crystal & space group & case & method & DOS at E$_F$ [states/(eV atom)] \\
\hline
Pt$_2$Si & I4/mmm & suspended (112)-oriented film, 0.41 nm in thickness,, number of atomic layers N = 2 & RPBE on rescaled r2SCAN geometries & 0.483 \\
TiSi$_2$ & Fddd & randomly distributed Zn_Si substitutional defects, c = 11.9/100 per lattice site, or 18% relative to Si sites only & LDA on PBEsol geometries & 0.59 \\